Relaxed structures from a DFT study of these cases:
- Ge on Ga's site with added H near the interface of Al2O3 on cation-terminated In0.5Ga0.5As(001)
- Ge on Ga's site near the interface of Al2O3 on cation-terminated In0.5Ga0.5As(001)

They can include metastable forms and reference structures, such as a clean host or a free molecule. Learned potentials proposed many of the starting structures, and made any amorphous part.

A periodic cell (Al58As48Ga27GeH3In28O98), relaxed in r2SCAN:
263
Lattice="11.849 0 0 0 11.7451 0 0.4268 0.5867 31.418" pbc="T T T"
In 6.532 5.61 0.012
In 0.467 0.101 0.051
Ga 9.099 3.118 0.097
O 7.865 10.569 0.13
Ga 2.664 3.296 0.238
In 11.432 6.575 0.266
In 6.122 0.04 0.448
Ga 2.908 9.152 0.848
Ga 8.967 9.249 0.842
As 4.38 4.726 1.5
As 7.639 1.791 1.639
As 10.251 4.692 1.659
As 7.525 7.446 1.741
As 1.673 1.652 1.819
As 1.543 7.449 1.814
As 10.542 10.757 1.866
As 4.415 10.613 2.002
In 5.908 3.241 3.058
In 11.882 3.19 3.117
Ga 9.003 0.335 3.197
Ga 8.87 6.049 3.238
Ga 3.092 6.059 3.171
In 5.986 8.937 3.275
In 0.066 9.088 3.298
Ga 2.989 0.325 3.387
As 1.676 4.614 4.616
As 7.622 10.516 4.609
As 4.444 1.778 4.705
As 10.28 1.803 4.688
As 7.499 4.599 4.674
As 10.283 7.547 4.662
As 4.314 7.567 4.713
As 1.663 10.521 4.776
In 6.012 0.214 6.115
In 11.849 0.273 6.138
Ga 3.014 3.193 6.142
In 5.945 6.099 6.146
In 11.925 6.094 6.102
Ga 8.936 9.044 6.115
Ga 8.889 3.182 6.156
Ga 3 9.049 6.206
As 1.621 1.731 7.589
As 7.555 1.699 7.633
As 4.353 4.648 7.631
As 10.3 4.627 7.572
As 1.626 7.571 7.628
As 7.554 7.589 7.583
As 4.383 10.529 7.611
As 10.277 10.511 7.602
Ga 2.973 0.251 9.037
Ga 8.936 6.094 9.004
Ga 8.92 0.223 9.08
In 5.947 3.174 9.098
In 11.87 3.17 9.088
Ga 2.991 6.109 9.085
In 5.949 9.034 9.072
In 11.861 9.04 9.082
As 4.289 1.727 10.519
As 1.596 4.68 10.548
As 7.576 4.675 10.519
As 10.294 7.491 10.505
As 1.613 10.534 10.523
As 7.547 10.492 10.531
As 10.291 1.68 10.561
As 4.367 7.55 10.555
In 5.906 0.242 11.925
Ga 8.889 8.924 11.91
Ga 2.937 3.208 11.992
Ga 8.916 3.187 11.978
In 5.995 6.112 12.05
Ga 2.949 9.02 11.951
In 11.869 6.098 12.09
In 11.867 11.947 12.065
As 7.476 1.748 13.355
As 10.217 10.342 13.36
As 4.317 10.491 13.36
As 1.554 1.807 13.502
As 4.355 4.637 13.459
As 1.613 7.629 13.532
As 7.595 7.569 13.549
As 10.293 4.588 13.563
Ga 3 0.277 14.748
Ge 9.099 0.392 14.711
In 5.909 3.144 14.946
Ga 3.085 6.183 14.914
In 6.015 9.215 14.874
Ga 8.971 6.069 15.048
In 11.719 8.962 15.024
In 11.975 3.332 15.168
H 9.96 1.297 16.249
As 1.472 10.737 16.183
As 7.546 10.845 16.229
As 4.48 1.434 16.32
As 4.486 7.675 16.348
As 7.53 4.569 16.466
As 1.882 4.771 16.498
As 10.355 7.412 16.683
As 10.705 2.243 17.227
Ga 2.849 9.132 17.367
Ga 8.78 9.158 17.473
Ga 3.153 2.936 17.643
In 6.369 6.514 17.763
O 1.546 8.031 18.148
In 0.574 0.495 18.166
Ga 8.683 3.171 18.242
In 6.136 0.43 18.263
In 0.552 6.199 18.302
O 7.382 8.216 18.346
O 1.797 2.123 18.674
O 7.878 1.578 18.942
O 4.434 3.359 18.941
O 2.792 10.102 19.063
O 8.776 10.198 19.115
H 8.997 4.233 19.325
O 3.406 6.03 19.511
O 4.396 0.735 19.595
Al 1.368 9.01 19.584
O 5.748 10.27 19.641
Al 7.247 9.326 19.737
O 0.777 4.637 19.769
Al 4.64 4.869 19.789
O 6.109 5.888 19.77
O 11.501 9.328 19.789
Al 1.226 2.98 20.1
Al 10.235 10.662 20.134
Al 4.067 10.822 20.12
O 11.768 11.722 20.063
O 11.862 6.982 20.471
Al 4.442 2.274 20.58
Al 8.066 1.486 20.767
O 11.522 2.515 20.813
O 6.332 2.22 20.924
O 2.329 8.355 20.924
Al 3.151 6.84 20.99
O 9.63 0.507 21.109
O 2.673 2.963 21.113
O 7.248 8.242 21.177
Al 0.521 5.533 21.252
Al 11.048 8.355 21.32
O 4.828 4.057 21.375
Al 6.257 6.742 21.351
O 9.643 9.57 21.419
O 8.625 3.09 21.547
Al 11.483 0.867 21.669
O 3.244 10.645 21.786
Al 10.357 3.298 21.947
Al 6.764 3.707 21.927
O 7.396 11.931 21.922
O 2.184 5.688 21.998
O 4.608 6.951 21.979
O 4.361 1.219 22.173
O 11.019 4.923 22.231
O 6.988 5.462 22.348
O 1.312 0.95 22.401
Al 3.132 4.106 22.445
O 9.942 7.404 22.453
Al 8.543 8.574 22.486
O 0.389 9.078 22.493
Al 2.21 9.273 22.454
Al 6.039 1.104 22.611
Al 9.03 11.501 22.809
Al 2.933 12.126 22.816
O 10.908 11.462 23.055
O 11.072 2.317 23.242
O 6.564 2.713 23.377
Al 10.327 6.045 23.48
O 1.661 3.765 23.61
O 2.929 8.114 23.619
O 4.219 4.767 23.7
O 8.596 9.976 23.67
Al 1.113 2.074 23.807
Al 3.86 6.576 23.799
O 7.651 7.701 23.816
Al 11.854 10.228 23.811
O 8.88 1.178 23.951
Al 7.321 6.004 24.04
O 1.837 10.34 24.061
O 9 5.187 24.231
O 6.215 0.465 24.375
O 2.856 1.297 24.363
O 11.801 6.375 24.43
Al 7.375 1.783 24.611
Al 1.232 5.124 24.726
O 5.334 6.824 24.728
Al 10.366 1.673 24.891
Al 8.216 8.944 25.09
Al 2.445 8.987 25.087
O 12.144 1.461 25.239
Al 5.094 4.65 25.242
O 6.852 4.796 25.245
O 2.679 5.957 25.248
O 11.064 9.552 25.227
O 6.395 9.546 25.387
O 9.511 7.564 25.546
Al 8.585 4.143 25.7
Al 11.446 7.772 25.7
O 10.283 3.356 25.768
Al 6.117 11.225 25.848
Al 3.741 1.464 25.89
Al 5.437 8.165 25.894
O 4.679 3.025 25.964
O 7.871 2.526 26.076
O 1.288 8.316 26.204
O 3.769 8.764 26.209
O 9.792 0.495 26.268
O 1.08 4.311 26.304
O 4.612 11.798 26.541
O 8.63 9.699 26.689
Al 10.325 10.502 26.691
Al 0.783 1.045 26.847
O 4.578 5.358 26.898
Al 2.665 5.109 27.017
Al 9.417 6.646 27.048
O 11.181 6.565 27.042
O 2.437 1.492 27.126
Al 11.461 3.662 27.079
O 6.612 7.47 27.076
O 12.136 11.169 27.055
O 8.772 5.033 27.25
O 6.984 12.05 27.198
Al 8.498 1.268 27.362
Al 2.636 8.097 27.588
Al 4.901 3.66 27.734
O 11.585 2.067 27.866
O 1.957 6.453 27.978
Al 7.664 8.831 28.026
Al 5.64 6.328 28.12
O 3.148 3.814 28.207
O 10.853 9.444 28.205
Al 5.445 12.099 28.347
Al 12.146 6.201 28.441
O 4.203 7.558 28.394
O 6.087 9.704 28.435
O 4.951 2.087 28.464
O 8.859 2.655 28.537
O 6.313 4.606 28.465
O 8.895 7.455 28.458
Al 0.392 10.411 28.615
Al 8.058 4.208 28.712
O 11.778 4.491 28.678
O 1.991 9.522 28.678
Al 3.117 1.957 28.763
O 9.256 12.038 28.816
O 3.742 11.9 29.147
Al 10.568 1.418 29.216
Al 5.22 8.56 29.426
Al 10.018 8.464 29.454
O 8.465 9.493 29.511
O 6.211 7.105 29.74
O 11.465 7.179 29.669
O 11.765 11.77 29.707
Al 3.049 10.47 29.756
Al 8.092 11.147 29.784
O 6.539 12.019 29.821
O 1.742 2.129 29.909
Al 0.652 3.528 30.015
O 8.345 4.736 30.429
O 10.908 2.67 30.567
O 4.199 9.372 30.579
H 4.128 3.22 30.691
O 1.497 4.647 31.063
O 10.456 8.779 31.182
O 2.143 10.765 31.233

A periodic cell (Al58As48Ga27GeH3In28O98, charge +2), relaxed in HSE06:
263
Lattice="11.849 0 0 0 11.7451 0 0.4268 0.5867 31.418" pbc="T T T"
In 6.511 5.625 0.018
In 0.479 0.106 0.053
Ga 9.087 3.134 0.087
O 7.871 10.584 0.126
Ga 2.656 3.3 0.224
In 11.43 6.593 0.269
In 6.141 0.044 0.461
Ga 2.909 9.157 0.83
Ga 8.968 9.261 0.831
As 4.399 4.71 1.512
As 7.654 1.794 1.654
As 10.268 4.696 1.655
As 7.537 7.445 1.742
As 1.69 1.653 1.817
As 1.551 7.454 1.817
As 10.559 10.758 1.869
As 4.435 10.602 1.998
In 0.057 3.199 3.098
In 5.938 3.242 3.064
Ga 9.03 0.345 3.202
Ga 3.115 6.062 3.163
Ga 8.895 6.051 3.23
In 6.005 8.936 3.266
In 0.088 9.096 3.295
Ga 3.018 0.323 3.376
As 1.702 4.606 4.613
As 7.647 10.507 4.608
As 4.481 1.77 4.705
As 10.328 1.814 4.694
As 7.534 4.598 4.682
As 10.317 7.545 4.662
As 4.351 7.561 4.717
As 1.693 10.518 4.777
In 6.049 0.207 6.099
In 11.895 0.281 6.123
Ga 3.054 3.187 6.129
In 0.114 6.092 6.081
In 5.987 6.101 6.137
Ga 8.969 9.038 6.105
Ga 8.942 3.196 6.158
Ga 3.037 9.044 6.199
As 1.674 1.718 7.598
As 7.611 1.68 7.617
As 4.407 4.638 7.625
As 10.352 4.652 7.598
As 1.667 7.55 7.625
As 7.595 7.578 7.598
As 4.437 10.518 7.614
As 10.325 10.512 7.586
Ga 3.034 0.236 9.031
In 6.022 3.166 9.05
Ga 8.985 6.114 9.037
In 11.904 9.037 9.036
Ga 8.969 0.206 9.062
In 11.935 3.178 9.065
Ga 3.045 6.092 9.069
In 5.992 9.019 9.068
As 4.399 1.712 10.5
As 10.355 1.672 10.54
As 7.634 4.635 10.529
As 10.332 7.572 10.546
As 1.665 10.488 10.508
As 7.592 10.48 10.542
As 1.663 4.661 10.557
As 4.422 7.525 10.561
Ga 3.066 3.194 11.95
Ga 3.001 8.991 11.945
In 5.955 11.951 11.927
Ga 9.026 3.178 11.97
In 6.066 6.09 12.019
In 11.938 6.141 12.024
Ga 8.903 8.967 11.986
In 11.953 11.956 11.989
As 1.751 1.681 13.408
As 7.534 1.729 13.384
As 4.395 10.428 13.369
As 10.309 10.43 13.439
As 4.463 4.609 13.466
As 10.393 4.623 13.504
As 1.649 7.618 13.548
As 7.643 7.509 13.583
Ge 8.866 11.924 14.737
Ga 3.085 11.901 14.799
In 0.239 3.17 14.881
Ga 3.136 6.137 14.88
In 5.986 9.066 14.891
In 5.981 3.148 15.026
Ga 9.014 5.991 15.061
In 11.755 8.922 15.066
H 9.325 2.818 15.312
As 10.098 1.8 16.121
As 1.484 10.686 16.24
As 4.546 1.382 16.35
As 1.937 4.53 16.339
As 7.496 10.696 16.304
As 4.438 7.608 16.442
As 7.589 4.551 16.587
As 10.389 7.348 16.689
Ga 2.777 9.059 17.522
Ga 8.833 9.083 17.569
Ga 3.168 2.821 17.687
In 6.373 6.503 17.822
In 0.621 5.96 17.988
Ga 8.797 2.823 18.052
O 1.469 7.887 18.226
In 6.088 0.422 18.336
O 7.382 8.208 18.402
O 1.693 2.084 18.643
In 1.293 11.76 18.617
H 9.82 3.573 18.941
O 7.851 1.482 18.954
O 4.406 3.358 18.956
O 2.867 10.259 19.016
O 8.771 10.195 19.14
O 3.419 6.044 19.519
O 4.332 0.764 19.63
O 0.712 4.715 19.714
O 5.778 10.333 19.666
Al 4.623 4.862 19.813
O 6.106 5.867 19.802
Al 0.954 8.406 19.791
Al 7.252 9.344 19.781
O 11.332 9.319 19.844
Al 1.176 3.023 20.064
O 11.759 11.743 20.107
Al 10.193 10.729 20.179
Al 4.1 10.843 20.187
Al 4.42 2.295 20.632
O 11.882 7.121 20.651
Al 8.049 1.507 20.793
O 11.511 2.566 20.816
O 6.316 2.235 20.914
O 2.348 8.381 20.878
Al 3.168 6.85 21.004
O 9.627 0.559 21.107
O 2.629 3.009 21.077
Al 0.495 5.568 21.25
O 7.206 8.263 21.21
O 4.799 4.053 21.395
Al 6.242 6.741 21.379
O 8.606 3.147 21.48
Al 10.909 8.468 21.481
O 9.537 9.694 21.516
Al 11.468 0.929 21.722
O 3.257 10.659 21.805
Al 10.331 3.34 21.938
Al 6.755 3.718 21.935
O 7.387 11.948 21.926
O 2.158 5.699 21.96
O 4.602 6.969 21.992
O 4.347 1.225 22.199
O 10.965 4.986 22.199
O 1.313 0.979 22.416
O 6.969 5.47 22.37
Al 2.197 9.299 22.427
Al 3.092 4.133 22.45
O 9.849 7.463 22.501
O 0.371 9.152 22.501
Al 6.03 1.106 22.643
Al 8.436 8.626 22.562
Al 9.022 11.489 22.823
Al 2.917 12.125 22.871
O 10.897 11.491 23.067
O 11.053 2.34 23.218
O 6.575 2.711 23.367
Al 10.285 6.086 23.504
O 1.628 3.804 23.603
O 2.894 8.128 23.59
O 4.184 4.794 23.702
O 8.537 10.007 23.736
Al 1.116 2.107 23.824
Al 3.83 6.597 23.836
Al 11.872 10.297 23.847
O 8.879 1.196 23.934
O 7.591 7.724 23.866
O 1.861 10.385 24.041
Al 7.287 6.019 24.069
O 8.97 5.213 24.24
O 6.216 0.478 24.389
O 2.84 1.337 24.384
O 11.776 6.407 24.418
Al 7.382 1.789 24.615
Al 1.204 5.159 24.737
O 5.306 6.837 24.753
Al 10.344 1.7 24.901
Al 2.438 9.005 25.067
Al 8.184 8.963 25.149
O 12.124 1.487 25.232
O 2.654 5.99 25.244
O 11.06 9.589 25.228
Al 5.065 4.677 25.252
O 6.824 4.801 25.25
O 6.377 9.571 25.431
O 9.502 7.59 25.549
Al 8.57 4.164 25.715
Al 11.431 7.811 25.708
O 10.276 3.389 25.761
Al 3.727 1.499 25.917
Al 5.424 8.182 25.927
Al 6.107 11.252 25.878
O 4.653 3.058 25.972
O 7.876 2.542 26.067
O 1.278 8.349 26.181
O 3.753 8.792 26.185
O 9.775 0.523 26.268
O 1.063 4.342 26.304
O 4.605 11.839 26.553
O 8.63 9.72 26.719
Al 10.314 10.535 26.707
Al 0.762 1.082 26.848
O 4.553 5.385 26.903
Al 2.648 5.136 27.028
O 11.174 6.597 27.041
O 2.416 1.516 27.136
Al 11.445 3.696 27.085
Al 9.409 6.674 27.057
O 6.623 7.483 27.081
O 12.117 11.207 27.052
O 6.974 12.086 27.215
O 8.761 5.062 27.254
Al 8.492 1.3 27.375
Al 2.63 8.133 27.573
Al 4.877 3.695 27.74
O 11.567 2.101 27.864
O 1.949 6.493 27.97
Al 5.636 6.35 28.12
Al 7.673 8.847 28.055
O 3.127 3.842 28.21
O 10.863 9.469 28.205
Al 12.142 6.231 28.439
O 4.209 7.598 28.356
Al 5.442 12.155 28.367
O 4.93 2.128 28.473
O 8.826 2.687 28.534
O 6.296 4.634 28.458
O 8.901 7.477 28.473
O 6.112 9.711 28.461
Al 0.395 10.443 28.607
Al 8.035 4.236 28.719
O 11.779 4.522 28.677
O 1.994 9.562 28.656
Al 3.102 1.985 28.77
O 9.256 12.071 28.82
Al 10.579 1.432 29.222
O 3.744 11.932 29.152
Al 5.217 8.574 29.42
Al 10.034 8.489 29.458
O 8.489 9.519 29.523
O 11.477 7.205 29.676
Al 3.053 10.496 29.744
O 11.773 11.795 29.707
O 6.18 7.109 29.751
Al 8.088 11.17 29.779
O 6.54 12.054 29.835
O 1.73 2.151 29.916
Al 0.642 3.55 30.016
O 8.316 4.751 30.441
O 10.893 2.698 30.557
O 4.186 9.382 30.563
H 4.133 3.244 30.674
O 1.491 4.653 31.073
O 10.464 8.786 31.19
O 2.151 10.781 31.224

A periodic cell (Al58As48Ga27GeH3In28O98, charge +1, net moment 1 μB), relaxed in HSE06:
263
Lattice="11.849 0 0 0 11.7451 0 0.4268 0.5867 31.418" pbc="T T T"
In 6.518 5.634 0.021
In 0.495 0.102 0.064
Ga 9.091 3.133 0.078
O 7.872 10.583 0.125
Ga 2.666 3.304 0.231
In 11.423 6.608 0.271
In 6.144 0.052 0.454
Ga 2.927 9.165 0.84
Ga 8.973 9.27 0.837
As 4.398 4.733 1.515
As 7.647 1.813 1.647
As 10.262 4.708 1.653
As 7.535 7.463 1.749
As 1.688 1.669 1.828
As 1.549 7.473 1.818
As 10.559 10.775 1.872
As 4.438 10.626 2.005
In 0.055 3.224 3.107
In 5.937 3.268 3.071
Ga 9.027 0.376 3.198
Ga 3.113 6.088 3.168
Ga 8.897 6.075 3.237
In 6.01 8.964 3.277
In 0.094 9.119 3.303
Ga 3.02 0.349 3.389
As 1.693 4.645 4.616
As 7.641 10.557 4.605
As 4.474 1.806 4.714
As 10.313 1.847 4.696
As 7.526 4.634 4.689
As 4.343 7.597 4.719
As 10.312 7.581 4.667
As 1.69 10.551 4.787
In 6.046 0.252 6.117
In 11.882 0.316 6.13
Ga 3.041 3.231 6.136
In 0.11 6.134 6.097
In 5.982 6.146 6.149
Ga 8.97 9.1 6.099
Ga 8.932 3.237 6.172
Ga 3.038 9.084 6.215
As 7.598 1.732 7.637
As 1.645 1.77 7.592
As 4.388 4.689 7.625
As 10.338 4.704 7.604
As 1.653 7.607 7.637
As 7.581 7.667 7.577
As 4.43 10.568 7.629
As 10.32 10.556 7.605
Ga 3.004 0.291 9.028
Ga 8.978 6.222 9.008
Ga 8.97 0.267 9.084
In 5.996 3.221 9.067
In 11.909 3.22 9.085
Ga 3.031 6.148 9.08
In 6.001 9.09 9.101
In 11.901 9.089 9.078
As 4.347 1.766 10.493
As 7.599 4.78 10.46
As 1.644 10.571 10.533
As 10.331 1.732 10.58
As 1.64 4.714 10.553
As 4.409 7.593 10.561
As 10.337 7.609 10.575
As 7.615 10.544 10.58
In 5.937 0.28 11.91
Ga 8.982 3.347 11.89
Ga 3.017 3.246 11.97
In 6.031 6.154 12.045
Ga 8.935 9.027 12.035
Ga 2.992 9.057 11.955
In 11.952 0.292 12.062
In 11.924 6.148 12.08
As 7.277 2.138 13.167
As 4.397 10.503 13.363
As 1.681 1.819 13.487
As 10.353 4.627 13.544
As 4.376 4.699 13.468
As 1.664 7.645 13.541
As 10.422 10.403 13.513
As 7.655 7.556 13.575
H 8.361 1.199 14.072
Ga 3.09 12.014 14.762
Ga 3.044 6.145 14.928
In 6.015 9.128 14.861
In 11.953 3.205 15.081
In 5.875 3.29 15.05
Ga 9.031 6.052 15.073
In 11.866 8.924 15.13
Ge 9.227 11.842 15.074
As 1.634 10.69 16.228
As 7.502 10.72 16.338
As 4.525 1.465 16.352
As 4.529 7.572 16.377
As 7.644 4.532 16.536
As 1.779 4.697 16.489
As 10.473 1.545 16.586
As 10.408 7.391 16.711
Ga 2.934 9.048 17.438
Ga 8.807 9.061 17.548
Ga 3.093 2.91 17.66
In 6.425 6.442 17.819
Ga 8.86 2.797 18.011
In 0.545 0.428 18.108
O 1.553 7.998 18.161
In 6.084 0.429 18.334
In 0.562 6.17 18.337
O 7.384 8.163 18.405
O 1.65 2.13 18.614
O 7.86 1.482 18.939
O 4.363 3.339 18.958
H 9.698 3.682 18.975
O 2.836 10.024 19.102
O 8.785 10.155 19.127
O 3.385 6.016 19.529
O 4.341 0.714 19.613
Al 1.377 8.966 19.608
O 5.764 10.29 19.653
O 0.753 4.622 19.788
Al 4.598 4.839 19.815
O 6.084 5.837 19.796
Al 7.247 9.31 19.77
O 11.531 9.336 19.831
O 11.701 11.757 19.994
Al 1.186 2.958 20.104
Al 10.229 10.644 20.152
Al 4.063 10.799 20.161
O 11.851 6.967 20.472
Al 4.408 2.253 20.609
Al 8.05 1.474 20.772
O 11.497 2.502 20.827
O 6.311 2.205 20.9
Al 3.133 6.809 21.018
O 2.317 8.323 20.954
O 9.609 0.486 21.119
O 2.641 2.937 21.109
O 7.222 8.219 21.196
Al 0.495 5.518 21.271
Al 11.047 8.339 21.341
O 4.793 4.02 21.391
Al 6.236 6.715 21.371
O 9.63 9.529 21.41
O 8.608 3.097 21.494
Al 11.459 0.857 21.669
O 3.233 10.622 21.804
Al 6.747 3.685 21.919
O 7.383 11.927 21.929
Al 10.333 3.287 21.952
O 2.158 5.661 22.007
O 4.591 6.924 21.99
O 4.349 1.187 22.185
O 10.993 4.911 22.243
O 1.293 0.929 22.401
O 6.97 5.435 22.356
Al 3.102 4.085 22.46
O 9.937 7.385 22.462
Al 8.536 8.547 22.496
O 0.383 9.051 22.517
Al 2.199 9.251 22.473
Al 6.027 1.08 22.632
Al 9.02 11.489 22.818
Al 2.911 12.102 22.837
O 10.902 11.429 23.026
O 11.049 2.303 23.246
O 6.57 2.684 23.359
Al 10.311 6.036 23.504
O 1.64 3.748 23.617
O 2.923 8.098 23.63
O 4.196 4.756 23.706
O 8.589 9.956 23.661
Al 1.089 2.059 23.806
Al 3.843 6.56 23.82
O 7.641 7.683 23.825
Al 11.848 10.217 23.815
O 8.883 1.16 23.954
Al 7.309 5.985 24.047
O 1.834 10.329 24.058
O 8.983 5.175 24.242
O 6.219 0.455 24.388
O 2.837 1.287 24.37
O 11.79 6.361 24.441
Al 7.38 1.769 24.607
Al 1.218 5.112 24.736
O 5.32 6.813 24.739
Al 10.346 1.683 24.918
Al 8.209 8.937 25.094
Al 2.439 8.975 25.092
O 12.124 1.461 25.241
O 6.832 4.782 25.245
O 11.062 9.554 25.235
Al 5.073 4.657 25.253
O 2.666 5.944 25.252
O 6.391 9.546 25.396
O 9.51 7.561 25.543
Al 8.57 4.144 25.719
Al 11.439 7.771 25.707
O 10.274 3.365 25.786
Al 3.73 1.47 25.898
Al 5.432 8.162 25.9
Al 6.12 11.225 25.872
O 4.655 3.035 25.973
O 7.876 2.52 26.06
O 1.282 8.314 26.206
O 3.763 8.761 26.208
O 9.783 0.503 26.286
O 1.067 4.312 26.315
O 4.617 11.818 26.548
O 8.63 9.699 26.683
Al 10.321 10.508 26.696
Al 0.771 1.055 26.848
O 4.558 5.365 26.906
Al 2.65 5.111 27.025
O 2.425 1.492 27.129
Al 11.452 3.671 27.096
O 11.169 6.574 27.053
Al 9.406 6.658 27.053
O 6.604 7.473 27.083
O 12.127 11.181 27.058
O 6.985 12.059 27.217
O 8.746 5.053 27.255
Al 8.494 1.292 27.382
Al 2.633 8.1 27.591
Al 4.879 3.674 27.741
O 11.581 2.075 27.876
O 1.949 6.461 27.982
Al 7.663 8.843 28.027
Al 5.625 6.339 28.127
O 3.13 3.818 28.211
O 10.854 9.459 28.207
Al 12.139 6.212 28.448
O 4.197 7.568 28.395
O 6.093 9.707 28.437
Al 5.444 12.128 28.357
O 4.937 2.106 28.475
O 8.791 2.683 28.532
O 6.284 4.626 28.475
O 8.892 7.473 28.461
Al 0.398 10.416 28.61
Al 8.023 4.233 28.72
O 11.776 4.501 28.687
O 1.994 9.534 28.675
Al 3.108 1.963 28.762
O 9.262 12.074 28.84
O 3.743 11.912 29.143
Al 10.612 1.392 29.237
Al 5.221 8.568 29.42
Al 10.018 8.482 29.451
O 8.472 9.517 29.502
O 11.469 7.195 29.678
Al 3.056 10.481 29.749
O 11.79 11.766 29.719
O 6.197 7.113 29.751
Al 8.088 11.167 29.779
O 6.535 12.035 29.835
O 1.74 2.132 29.918
Al 0.652 3.533 30.019
O 8.322 4.758 30.44
O 10.9 2.679 30.56
O 4.202 9.382 30.572
H 4.145 3.244 30.688
O 1.497 4.641 31.072
O 10.453 8.793 31.181
O 2.166 10.781 31.233
